Calculations on the (110) facet of MgSc4Al5 (space group No. 123) (6.7-Å-thick slab) with HSE12s yield a DOS near E_F (about ±0.2 eV) of 0.570 states/eV per atom.